PBEsol run on NiCrSe2 (P-3m1), point defect Bi_Se, substituted fraction x = 1/18 finished: density of states within about 0.4 eV of the Fermi energy = 0.653 states/eV per atom, near-EF spin polarization = 36.13 %, net magnetic moment of the simulation cell (spin only) = 21.56 μ_B, largest on-site spin moment = 2.675 μ_B
r2SCAN run on Al6N5P (P3m1), neutral point defect V_N (site 1 of 5), 36-atom simulation cell, with respect to the elemental phases (remark: doubtful: it includes the strain energy of another functional's geometry) finished: defect formation enthalpy ΔHf = 6.08 eV
PBEsol run on FeSe (ferrous selenide) (P63/mmc), (10-10) surface plane, 6.4 Å thick film finished: surface energy = 0.78 J/m²
AM05 run on Al4Ga2InYO12 (R3) finished: effective mass of electrons = 0.31 m0